crystal & space group & method & result \\
\hline
CrSi & P4/nmm & r²SCAN & wavelength of the dip in R(λ) 440 nm; minimum reflectance of the dip 41 % \\
LiNbIrIn & F$\bar{4}$3m & HSE & calculated bandgap energy 1.09 eV \\
SrMg$_2$V$_2$O$_8$ & I4$_1$cd & r²SCAN & calculated minimum direct band gap 4.04 eV \\
KSr$_3$BiO$_6$ & R$\bar{3}$c & r²SCAN & hole effective mass m$_h$* in the (001) plane 4.1 mₑ; effective mass of holes in the c direction 5.0 mₑ \\
La$_2$Pd$_3$PtSn$_4$ & P$\bar{4}$m2 & r²SCAN & colour parameter L* 77; redness (a*) -1; CIELAB yellow-blue coordinate b* 21; C* 21 \\
K$_2$Mn(SeO$_4$)$_2$·2H$_2$O & P$\bar{1}$ & r²SCAN+U shifted to the HSE06 gap & n(0) 1.63; high-frequency dielectric constant 2.66; refractive index at a wavelength of 589 nm 1.65; long-wavelength birefringence 0.039; refractive-index anisotropy at 589 nm 0.043; Abbe value 49 \\
Y$_8$Pt$_3$Se$_4$S & R$\bar{3}$m & r²SCAN & colour parameter L* 54; redness (a*) 0.00; CIELAB yellow-blue coordinate b* -5; C* 5 \\
FrZnMnF$_6$ & Imma & r²SCAN+U & mean local plus induced spin moment per Mn atom 4 μB \\
SrRuAl4 & Pmma & r²SCAN & density of states at the Fermi level 0.47 per eV per atom \\
RbPaSe2 & R-3m & r²SCAN+rVV10 & net magnetic moment μ 0.00 μ_B/atom \\
Pd$_{12}$Pt$_3$Al & P4/mmm & r²SCAN & plasma energy ħω_p 4.32 eV; √⟨v_F²⟩ 2.79 ×10⁵ m/s; ρ·λ 9.44 ×10⁻¹⁶ Ω m²; ħω_p,min 3.32 eV; largest intraband plasma frequency 4.74 eV; resistivity scaling figure of merit ρλ for the best axis 8.02 ×10⁻¹⁶ Ω m² \\
GeSiF$_6$ & Fmmm & r²SCAN+rVV10 & convex hull distance ΔE$_{hull}$ 121 meV atom⁻¹; atomisation energy per atom 4.61 eV per atom; ρ 2.87 g/cm³ \\
MgAg5Au6 & Cmmm & r²SCAN & Fermi-level density of states g(E$_F$) in the presence of SOC 0.27 per eV per atom \\
Na$_3$Li$_3$V$_2$F$_{12}$ & R$\bar{3}$c & r²SCAN+U & magnetization 0.20 T \\
BaLaBi$_2$S$_6$ & P2$_1$/c & r²SCAN+rVV10 & main component V$_{zz}$ of the EFG tensor at Ba 6.60 ×10²¹ V/m²; asymmetry parameter of the electric field gradient at Ba 0.44; absolute value of eQV_zz/h at the barium nucleus 37.7 MHz; maximum barium nuclear quadrupole resonance (NQR) frequency 19.4 MHz; main component V$_{zz}$ of the EFG tensor at La 5.35 ×10²¹ V/m²; asymmetry parameter of the electric field gradient at La 0.88 \\
Sm$_2$BiO$_2$ & I4/mmm & r²SCAN & interband part of Im ε(ω) at a photon energy of 3 eV 1.6; interband part of Im ε(ω) at a photon energy of 5 eV 9.1 \\